DFT results

* the gas-phase dissociation ZnMe(NEt2)⁺ → ZnMe⁺ + NEt2: ωB97M-V//ωB97X-D3(BJ) (remark: not checked against measurements) D(0 K) 3.13 eV
* (101) surface of α-cristobalite SiO2 with a single-silanol density of 4.9 nm⁻², Mg atom (in C16H36MgN4; bonded to 2 N, and to 2 O of the surface) of reacted bis(N,N'-diisopropylacetamidinato)magnesium (turned into C16H36MgN4 (with H2 from the slab, on O)), surface coverage 0.61 nm⁻²: r2SCAN ΔSCF on r2SCAN+rVV10 geometries (remark: not checked against measurements; other products may be lower) core-level Mg 2p3/2 binding-energy shift (relative to Mg bonded to 4 N in gaseous Mg(iPr-amd)2) 0.88 eV, initial-state part of the Mg 2p3/2 shift (relative to Mg bonded to 4 N in gaseous Mg(iPr-amd)2) 1.34 eV, final-state (screening) part of the Mg 2p3/2 shift (relative to Mg bonded to 4 N in gaseous Mg(iPr-amd)2) -0.46 eV
* reaction MoF5(g) + 13/12 Si3H8(g) → MoSi2(s) + 5/4 SiF4(g) + 13/3 H2(g), per MoF5 consumed: ωB97M-V with measured sublimation enthalpies and rev-vdW-DF2's formation energy of the solid (remark: this method missed its lab check) ΔrH(298 K) -9.41 eV
* organosilicate glass (SiCOH) with 25% of its bridges as Si-CH2-Si (Si32C16O48H32 model), reaction Si-C + NH3 → Si-NH2 + H-C of one molecule with one Si-C bond, attack at the Si of one SiO2C2 unit, 1.87 Å bond taken as typical, leaving C attached to 2 H and 2 Si at 109°, 110° and 111° to this bond: r2SCAN on r2SCAN+rVV10 geometries (remark: barely checked against measurements; the glass is a bond-switching model; probably about 0.2 eV too low, to judge by coupled cluster on molecules) saddle-point energy (isolated molecule + pristine glass taken as zero) 2.45 eV, activation energy relative to the molecule's lowest-energy state next to the bond 2.71 eV
* an isolated pair of neutral Sn and Te atoms, lowest electronic state found, classical scattering by the repulsive part of the potential, by centre-of-mass energy: scalar-relativistic r2SCAN (remark: not checked against measurements) momentum-transfer cross section at 100 eV 5.64 Å², momentum-transfer cross section at 300 eV 3.68 Å², momentum-transfer cross section at 1000 eV 2.10 Å², momentum-transfer cross section at 3000 eV 1.13 Å²
* diamond-cubic germanium, carbon-vacancy complex, total magnetic moment 2 μB for q = -2 and 1 μB for q = -3: HISS (remark: the spin is unsure; from an extrapolated curve; such barriers missed their lab check, and real ones can be far lower) classical barrier for electron capture at charge state -2 (configuration-coordinate diagram) 0.01 eV
* otherwise H-covered Si(001)-2×1, with its top two layers of Ge, reaction Cl* + H* → HCl(g) (recombinative desorption; both atoms leave one Ge atom) with both atoms from the first of two neighbouring top atoms that aren't dimerised (GeH-Cl and GeH-H), slab model with a 2.36 nm² lateral cell: transition-state theory on rev-vdW-DF2//r2SCAN+rVV10 (remark: r2SCAN+rVV10 missed its lab check on barriers) base-10 logarithm of the barrier-crossing rate constant in s⁻¹ at 400 °C 2.4, base-10 logarithm of the barrier-crossing rate constant in s⁻¹ at 600 °C 5.0, base-10 logarithm of the barrier-crossing rate constant in s⁻¹ at 800 °C 6.7, base-10 logarithm of the barrier-crossing rate constant in s⁻¹ at 1000 °C 7.8
* solution-phase reaction H2O + SiH(OH)(SiH3)2 → SiH(OH)2(SiH3) + SiH4 (solvent: water), undissociated species, c = 1 mol/L, pure H2O as implicit solvent only: ωB97M-V/SMD//B3LYP-D4 (remark: checked against only a few measurements) ΔrG(25 °C) -110.0 kJ mol⁻¹, change in electronic energy on reaction -95.2 kJ mol⁻¹
* the aqueous cleavage of the Si-O bond of Si(OSi(OH)3)F2-OSi(OH)3 (a cluster model of SiO2) by H3PO4, 3 further explicit waters, etchant at 1 mol/L, associative path: ωB97M-V/C-PCM//B3LYP-D4 (remark: this method missed its lab check) ΔG‡(25 °C, largest rise from reactants or any earlier minimum) 49.7 kJ mol⁻¹, log10 of the reaction rate per bond in 1/s from the Eyring equation at 25 °C with 1 M etchant 4.1
* amorphous mixed oxide of indium, gallium and zinc in the atomic proportions 2:2:1, In atom (bonded to 6 O; to 5 O without the defect; 2.60 Å from the defect) at interstitial H (charge -1; as a hydroxyl; nearest metals Zn at 2.2 Å, In at 2.5 Å, In at 2.6 Å, Ga at 2.7 Å and Zn at 2.7 Å): r2SCAN (remark: not checked against measurements; a learned potential made the glass; metals trap two of the electrons, and in HSE06 such forms are almost never as stable as charge +1; includes a lasting rearrangement of the glass; without the cell's charged background, about 0.2 eV higher per unit of positive charge; with the core hole its sign may differ) In 1s binding energy shift without final-state effects, relative to the In average in the defect-free film 0.68 eV, initial-state In 1s core-level binding energy shift relative to the same atom in the defect-free structure 0.37 eV
* initially bare AlN(10-10) surface at HBr coverage of 6.5 nm⁻², periodic surface cell, 0.93 nm² in area: r2SCAN+rVV10 average Bader charge, before surface modification, on surface N atoms that receive 1 added H -2.42 e, post-modification mean Bader charge of surface N bound to 1 added H -2.11 e, initial mean bond distance to back-bonded Al neighbours, intact bonds, for surface N that takes up 1 added H 1.804 angstrom, mean bond distance from surface N carrying 1 added H to its back-bonded Al neighbours, intact bonds, after modification 1.875 angstrom
* gaseous Fe(C2H4)(CO)4⁺, cation of: tetracarbonyl(ethylene)iron: ωB97M-V//ωB97X-D3(BJ) 2S+1 (ground state) 2